1. CoNiBe$_4$ [No. 123]: r2SCAN mass per unit volume 5.08 g/cm³, cohesive energy (E$_{coh}$) 4.36 eV/atom, density of states at the Fermi energy 0.25 per eV per atom